compound  symmetry  system  method  remark  result
rhombohedral Bi2Se3  R-3m  C-on-Bi substitution  DD-RSH-CAM  -  distance from the C atom to its nearest neighbour, Se (charge +1) 1.85 Å; displacement of the C atom from the lattice site (charge +1) 1.22 Å
amorphous Ga-Zn-O with Ga:Zn = 2:1  -  O atom (neighbours Ga at 1.85 Å (which has 4 O), Ga at 1.86 Å (4 O), Ga at 1.93 Å (3 O); 3.13 Å from the defect) at an O vacancy (charge 0; the missing O was bonded to 3 Ga; nearest metals Ga at 1.4 Å, Ga at 1.6 Å, Ga at 2.3 Å, Ga at 3.4 Å and Zn at 3.4 Å)  r2SCAN with a full core hole  such values missed their lab check; a learned potential made the glass  shift of the onset of the O K-edge absorption (relative to the same atom without the defect) -0.38 eV; shift of the centroid of the O K-edge absorption (relative to the same atom without the defect) -0.07 eV
hydroxyl-covered hexagonal La2O3(0001) bearing 10.0 OH groups per square nanometer  -  C atom (in C5H7O2; bonded to 3 H and C; one of 2 alike) of reacted acetylacetone (enol) (split into C5H7O2 (on La) and H (on O)), adsorbed at an areal density of 0.83/nm²  r2SCAN on r2SCAN+rVV10 geometries  one of several forms of this termination; the surface is metastable, as it has a lower form; other products may be lower; a little less sure, as it converged slowly  Bader charge of C (with the core hole, counting its charge) -1.14 e; adsorbate's gain of Bader electrons with the core hole (which overstates the charge transfer) 0.11
diamond cubic Si  Fd-3m  Au at a substitutional site complexed with S at a substitutional site, spin state with total moment 2 μB for defect charge +1 and 1 μB for defect charge 0  DD-r2SCAN  the spin is unsure; such values missed their lab check  vertical emission energy if radiative (electron capture at charge +1) 0.48 eV; vertical photoionization energy (electron release from charge 0) 0.79 eV; vertical emission energy if radiative (hole capture at charge 0) 0.36 eV; vertical photoionization energy (hole release from charge +1) 0.67 eV